[DFT-r2SCAN] ScxTi1−xN (x = 0.5) (Fm-3m), random substitutional alloy (remark: Its Ti was calculated without spin, though such an ion may have a moment. In our three tests the state with spin was the lower, so these values may be a wrong state's): volume = 10.3 Å³/atom
[DFT-r2SCAN] ZnVSF5 (P-1): volume = 19.6 Å³/atom
[r2SCAN+rVV10] SnSbSe3 (R3m): volume = 26.4 Å³/atom
[DFT-r2SCAN] In(SeO3)(OH) (P-1): volume = 13.1 Å³/atom
[r2SCAN+U] LaTixRh1−xO3 (x = 0.5) (Pnma), random substitutional alloy: volume = 12.8 Å³/atom
[r2SCAN+rVV10] In3.5Ga3.5Te10 (R32), random substitutional alloy: volume = 34.0 Å³/atom
[DFT-r2SCAN] TiTaC2 (P4/mmm): volume = 10.7 Å³/atom
[r2SCAN+rVV10] CuAlxGa1−xTe2 (x = 0.625) (I-42d), random substitutional alloy: volume = 27.0 Å³/atom